First-principles data

- VAu4 intermetallic in I4/m: PBEsol net magnetic moment μ 0.37 μ_B/atom [experiment: saturation moment per atom = 0.2 μB (0 K, approximate value, ordered alloy)]